Computed values

## Ge-doped SnO2 (P42/mnm, 3.12% of Sn sites substituted, 8.6×10²⁰ cm⁻³), periodic charge-neutral doping, pristine r2SCAN lattice constants, SOC not included
HSE06 on r2SCAN geometries results
remark: not checked against measurements
VBM shift upon doping, with host-core alignment: 0.043 eV
remaining spectral weight at the top of the valence band: 97 %
Ge-projected weight of the valence-band edge: 0.0 %
CBM shift upon doping, with host-core alignment: -0.059 eV
Bloch spectral weight of the CB edge: 99 %
atom-projected weight of Ge at the conduction band edge EC: 2.2 %